DFT results

| formula | system | method | remark | result |
|---|---|---|---|---|
| a free-standing (100) film of 6 cation layers cut from polar orthorhombic (Pca21) HfO2 | polar axis c, at -3% biaxial strain, bare | r²SCAN+rVV10 | the same calculation in HSE06 missed its lab check; the k-mesh can miss a band edge | ionisation energy (from the bulk band edge, mean of both faces) 8.17 eV |
| a free-standing (100) film of 6 cation layers cut from monoclinic (P21/c) Hf0.5Zr0.5O2 | Hf and Zr in alternate planes, with 1 HCl taken up on each face per 27 Å² cell | one-shot HSE06 on r²SCAN+rVV10 orbitals and geometries | this method missed its lab check; sensitive to the arrangement of H; the k-mesh can miss a band edge | ionisation energy (from the bulk band edge, face with the higher vacuum level) 9.45 eV; ionisation energy (from the bulk band edge, face with the lower vacuum level) 9.41 eV |
| M-phase (P21/c) ZrO<sub>2</sub> (100) film with 6 layers of metal ions and vacuum on both sides | each face losing 1 O per 28 Å² and gaining 2 F for every O lost | one-shot HSE06 on r²SCAN+rVV10 orbitals and geometries | this method missed its lab check; the k-mesh can miss a band edge | ionisation energy (from the bulk band edge, mean of both faces) 9.70 eV |